Computed values

crystal; symmetry; case; theory; remark; result
HgZnSSe; P63mc; -; DFT (r2SCAN); -; orientationally averaged effective hole mass (harmonic average) 0.192 m_e
Co2ClI5; Amm2; -; DFT (LDA); doubtful: the gap is so narrow that the bands may be inverted; orientationally averaged effective hole mass (harmonic average) 3.720 m_e
Rb2CaMgAs2; P-4m2; -; DFT (r2SCAN); doubtful; orientationally averaged effective hole mass (harmonic average) 1.786 m_e
orthorhombic tridymite (SiO2); C2221; -1% uniaxial strain along [100]; DFT (PBEsol); doubtful; orientationally averaged effective hole mass (harmonic average) 2.503 m_e
Cs2Rb2KCuSb2; R-3m; +1% biaxial strain in the (10-10) plane; DFT (PBEsol); doubtful; orientationally averaged effective hole mass (harmonic average) 1.366 m_e
Mg7Se5Te2; R3m; -; DFT (PBEsol); -; orientationally averaged effective hole mass (harmonic average) 0.510 m_e
Mg2SnCdSe4; C2/m; -; DFT (r2SCAN); -; orientationally averaged effective hole mass (harmonic average) 0.472 m_e
Ca2Ta2O7; Fd-3m; +0.5% uniaxial strain along [110]; DFT (PBEsol); -; "orientationally averaged effective hole mass (harmonic average) 1.567 m_e; strain energy 0.224 meV per atom; σ_uniaxial (tensile > 0) 1.273 GPa"
H5PCl2; Imm2; -; PBEsol+D3; doubtful; orientationally averaged effective hole mass (harmonic average) 1.566 m_e
CsBe4As3; P4/mmm; -; GLLB-SC; -; orientationally averaged effective hole mass (harmonic average) 0.309 m_e
HfZr3Se12; Cm; +3% uniaxial strain along [010], other dimensions held; r2SCAN+D3(BJ); -; "orientationally averaged effective hole mass (harmonic average) 0.642 m_e; strain energy 8.544 meV per atom; σ_uniaxial (tensile > 0) 3.708 GPa"
BaIn2SnO6; R-3; -; hybrid DFT (HSE06); doubtful; orientationally averaged effective hole mass (harmonic average) 2.253 m_e
Cs2ScAgF6; Fm-3m; -; DFT (PBEsol); doubtful; orientationally averaged effective hole mass (harmonic average) 2.411 m_e
BeHg3Te3S; R3m; -; DFT (LDA); doubtful: the gap is so narrow that the bands may be inverted; orientationally averaged effective hole mass (harmonic average) 0.114 m_e
In4AlPAs4; Cm; -; DFT (r2SCAN); -; orientationally averaged effective hole mass (harmonic average) 0.115 m_e
BaSiP2O8; C2/m; -0.8% biaxial strain in the (001) plane; DFT (PBEsol); doubtful; orientationally averaged effective hole mass (harmonic average) 2.149 m_e